YAgO2 in P63/mmc by a calculation of effective masses (r2SCAN on HSE06's structure, without spin-orbit coupling) -> average effective mass of holes 2.85 m_e, electron DOS mass 0.70 m_e, electron effective mass in the lightest direction 0.39 m_e, heaviest principal electron mass 0.98 m_e, CB to CB+1 separation ΔE at the CBM k-point 1.31 eV, hole DOS mass 16.81 m_e
PbCN2 in C2/m by r2SCAN+rVV10, averaged at 300 K -> average effective mass of holes 0.91 m_e
CuTe2I in P21/c by r2SCAN+rVV10, averaged at 300 K -> average effective mass of holes 1.49 m_e
Cs2AgBiBr6 in I4/m by r2SCAN+rVV10, averaged at 300 K -> average effective mass of holes 0.43 m_e
ordered Hg0.5Cd0.5SiAs2 in I-4 by a calculation of effective masses (r2SCAN on HSE06's structure, without spin-orbit coupling) -> average effective mass of holes 0.26 m_e, electron DOS mass 0.06 m_e, electron effective mass in the lightest direction 0.05 m_e, heaviest principal electron mass 0.06 m_e, CB to CB+1 separation ΔE at the CBM k-point 0.87 eV, hole DOS mass 0.30 m_e
PbIBr in Pnma by r2SCAN+rVV10, averaged at 300 K -> average effective mass of holes 1.57 m_e
Cd8Te7Cl2 in Cm by r2SCAN+rVV10, averaged at 300 K -> average effective mass of holes 0.72 m_e
perovskite TlMnF3 by r2SCAN, averaged at 300 K -> average effective mass of holes 9.19 m_e
YGaGeO5 in Pbam by r2SCAN, averaged at 300 K -> average effective mass of holes 5.96 m_e
Cd5Zr2S4Cl10 in P2 by a calculation of effective masses (r2SCAN on HSE06+D3's structure, without spin-orbit coupling) -> average effective mass of holes 1.45 m_e, electron DOS mass 0.49 m_e, electron effective mass in the lightest direction 0.25 m_e, CB to CB+1 separation ΔE at the CBM k-point 0.60 eV, hole DOS mass 1.41 m_e, hole effective mass in the lightest direction 0.68 m_e
Al2SiCN2 in Imm2 by r2SCAN, averaged at 300 K -> average effective mass of holes 0.73 m_e
Na3PS4 in I-43m by r2SCAN+rVV10, averaged at 300 K -> average effective mass of holes 1.29 m_e
Na5NbO5 in C2/c by r2SCAN, averaged at 300 K -> average effective mass of holes 10.49 m_e
CaSn2N2 in P-3m1 by a calculation of effective masses (r2SCAN on HSE06's structure, without spin-orbit coupling) -> average effective mass of holes 0.56 m_e, electron DOS mass 2.77 m_e, electron effective mass in the lightest direction 0.61 m_e, heaviest principal electron mass 4.96 m_e, CB to CB+1 separation ΔE at the CBM k-point 0.26 eV, hole DOS mass 1.02 m_e
Mg2NiH4 in I-42m by r2SCAN+rVV10, without spin-orbit coupling, averaged at 300 K -> average effective mass of holes 0.50 m_e
RbBiF4 in P4/mmm by r2SCAN, averaged at 300 K -> average effective mass of holes 4.84 m_e